Computed values

r2SCAN meta-GGA run on cubic rhodium (Fm-3m), in uniaxial strain normal to (110), lateral lattice held (remark: run without spin, though a magnetic state lies lower at the highest stress; past the first instability in r2SCAN) finished: separation of the neighboring rhodium atoms pulled apart most under tensile loading to 48% strain = 3.977 Å, separation of the neighboring rhodium atoms pulled apart most under tensile loading to 51% strain = 4.058 Å, separation of the neighboring rhodium atoms pulled apart most under tensile loading to 54% strain = 4.138 Å, separation of the neighboring rhodium atoms pulled apart most under tensile loading to 57% strain = 4.219 Å